r2SCAN+rVV10 predicts that Hg1 N3 (#14) has a ρ_calc of 6.39 g/cc, an energy relative to competing phases of 567 meV/atom and an E_coh of 3.25 eV per atom.